{"compound": "bixbyite indium sesquioxide", "space_group": "Ia3̄", "system": "N_{O}–Zn_{In} pair, charge +2, spin 1, on the In site with 6 O at a mean 2.19 Å, about C1 symmetry, nucleus: O with 1 N at 1.26 Å, 1.26 Å from the atom with the most spin", "method": "HSE", "net p spin on the atom (in its PAW sphere) [electrons]": 0.460}
{"compound": "orthorhombic rhodium monosilicide", "space_group": "Pnma", "system": "vacancy-assisted Cr migration, on Rh's site, paired with a vacancy of Rh, axes b < a < c, rich limits set by the pure elements or spontaneous vacancies, ignoring other compounds", "method": "r²SCAN", "remark": "this method missed its lab check; an upper bound; diffusion in real samples may be far faster", "activation energy of diffusion with equilibrium vacancies (Rh-rich) [eV]": 5.85, "activation energy of diffusion with equilibrium vacancies (Si-rich) [eV]": 4.15}
{"compound": "the gas-phase dissociation Sc(NH2)(OEt)2 → Sc(OEt)2 + NH2", "method": "PBE0-D3(BJ)//ωB97X-D3(BJ)", "remark": "not checked against measurements", "bond dissociation energy at 0 K [eV]": 4.09}
{"compound": "amorphous oxide of In and Zn in the atomic ratio 1:3", "system": "O atom (neighbours Zn at 1.91 Å (which has 4 O), Zn at 1.93 Å (4 O), Zn at 1.98 Å (4 O), Zn at 1.99 Å (4 O)), defect-free, quenched sample 7, 1 eV broadening, energy scale calibrated to ZnO's measured peak", "method": "r2SCAN with a full core hole", "remark": "such values missed their lab check; a learned potential made the glass", "onset of the O K-edge absorption (where the cross-section reaches 0.25 Mb) [eV]": 532.47, "centroid of the O K-edge absorption (over 528 to 548 eV) [eV]": 538.78, "peak energy of the O K-edge absorption (1st of 3 peaks) [eV]": 535.4, "peak energy of the O K-edge absorption (2nd of 3 peaks) [eV]": 538.0, "peak energy of the O K-edge absorption (3rd of 3 peaks) [eV]": 545.3}
{"compound": "cubic metallic rhodium", "space_group": "Fm3̄m", "system": "(111) cleavage with H occupying interstitial sites on the fracture plane, 15.99 H per nm² or 1 per primitive cell of the plane, neutral cell, cut between atomic planes 2.19 Å apart", "method": "RPBE on rescaled r2SCAN geometries", "remark": "not checked against measurements", "relaxed work of separation (both faces together) [J/m²]": 1.929}
{"compound": "freestanding (0001)-oriented film of wurtzite GaN (P63mc, 7 cation layers thick)", "system": "2×2 cell, with 3 × (OH⁻ added on the positive face and H⁺ added on the negative face), doped with 1 Al for Ga per 35 Å² cell, dopants in the middle layers", "method": "one-shot HSE06 on r2SCAN+rVV10 orbitals and geometries", "remark": "not checked against measurements", "solution energy (taking up wurtzite AlN and giving off wurtzite GaN) [eV per Al]": 0.038}
{"compound": "initial complex of Ti(C₂H₅)F₃ with Zn(C₂H₅)₂ on the gas-phase ligand-exchange pathway to Ti(C₂H₅)₂F₂ + Zn(C₂H₅)F", "system": "singlet", "method": "PBE0-D3(BJ)//ωB97X-D3(BJ)", "remark": "not checked against measurements", "enthalpy at 298 K relative to the separated reactants [kJ/mol]": -13.5}
{"compound": "a parallel bilayer of WSi2N4 sliding from AbBcBbA BcCaCcB to AbBcBbA CaAbAaC stacking", "system": "under a vertical pressure of 2 GPa, sites lettered from the bottom, anions in capitals", "method": "optB86b-vdW", "remark": "not checked against measurements", "energy of a shear domain wall (Frenkel-Kontorova model) [eV/nm]": 1.996, "energy of a tensile domain wall (Frenkel-Kontorova model) [eV/nm]": 3.328, "width of a tensile domain wall (Frenkel-Kontorova model) [nm]": 9.73}
{"compound": "vitreous Nb₂O₅", "system": "one triplet O2 molecule, at one cell's bottleneck, centred 1.9 Å from the nearest atom of the undisturbed glass, closest contact O to O 2.32 Å, at the transition state", "method": "r2SCAN+rVV10", "remark": "a learned potential made the glass; the search can miss sites where the gas takes an electron or reacts; what the saddle joins is unconfirmed; the top is approximate, as no saddle converged", "Bader charge of the molecule [e]": -0.16, "share of the free molecule's spin that stays on it": 0.90, "bond length in the molecule [Å]": 1.234, "largest displacement of an atom of the glass [Å]": 0.81, "strain energy of the glass [eV]": 0.94}
{"compound": "additional ruthenium atom in the amorphous TeO₂ matrix", "system": "charge +1, Fermi level at mid-gap, mean over cells' lowest sites", "method": "DD-PBE0 on r2SCAN geometries", "remark": "not checked against measurements; a learned potential made the glass", "solution energy (against a free Ru atom) [eV]": -4.77}
{"compound": "decomposition of HCOOH* to HCOO* + H* over Ir(111) in the presence of coadsorbed cyclopentadienyl (Cp) at 1.9 nm⁻²", "system": "1.61 nm² cell", "method": "RPBE//rev-vdW-DF2", "remark": "not checked against measurements; the layer has a lower arrangement that the search missed", "reaction energy (each species adsorbed separately) [eV]": -0.49}
{"compound": "hexagonal niobium diboride", "space_group": "P6/mmm", "system": "bound H–vacancy pair, with the vacancy on the Nb site,, H next to 1 B, including the vacancy's formation, H taken from H2 gas, removed Nb referred to the pure element", "method": "RPBE on rescaled r2SCAN geometries", "remark": "not checked against measurements; the real crystal is probably full of vacancies, unlike this ideal one", "solution energy (without zero-point energy) [eV]": 2.67, "solution energy (with zero-point energy from r2SCAN) [eV]": 2.74}
{"compound": "VN", "space_group": "P-6m2", "system": "Sn migration by the vacancy mechanism, on V's site, paired with a vacancy of V, rich limits set by the pure elements or spontaneous vacancies, ignoring other compounds", "method": "r²SCAN", "remark": "this method missed its lab check; a structure wasn't relaxed in its final electronic state; diffusion in real samples may be far faster", "activation energy of diffusion with equilibrium vacancies (V-rich) [eV]": 6.55, "activation energy of diffusion with equilibrium vacancies (N-rich) [eV]": 3.84}
{"compound": "zincblende SiGe", "system": "vanadium interstitial, an ordered alloy, charge 0, spin 1/2, about C3v symmetry, nucleus: Si with 4 Ge at 2.40 Å, 9.93 Å from the atom with the most spin, mean of 3 alike", "method": "r2SCAN on HSE06 geometries", "remark": "the ground state is unsure; the isotropic part lacks core polarization", "isotropic ²⁹Si hyperfine coupling a [MHz]": 5.81, "axial ²⁹Si hyperfine coupling b (A∥ = a + 2b) [MHz]": -0.23}
{"compound": "amorphous oxide of In and Ga in the atomic ratio 3:1", "system": "In atom (neighbours O at 2.05, 2.15, 2.21, 2.25 and 2.32 Å; H at 1.94 Å; nearest metal In at 3.01 Å; 1.94 Å from the defect) at an O vacancy holding one H (charge +1; as H on metal; the missing O was bonded to 4 In; nearest metals In at 2.2 Å, In at 2.4 Å, In at 2.6 Å, In at 2.7 Å and Ga at 2.9 Å)", "method": "r²SCAN", "remark": "not checked against measurements; a learned potential made the glass; without the cell's charged background, about 0.2 eV higher per unit of positive charge; with the core hole its sign may differ", "initial-state In 1s binding-energy shift (relative to its element's mean in the defect-free film) [eV]": 0.09, "initial-state In 1s binding-energy shift (relative to the same atom without the defect) [eV]": 0.24}
{"compound": "zinc-blende GaP", "space_group": "F-43m", "system": "Ga on P's site, charge 0, spin 1, about C3v symmetry, nucleus: P with 4 Ga at 2.36 to 2.37 Å, 3.86 Å from the atom with the most spin, mean of 6 alike", "method": "r2SCAN on HSE06 geometries", "remark": "the ground state is unsure", "net spin on the atom (in its Voronoi cell) [electrons]": 0.066}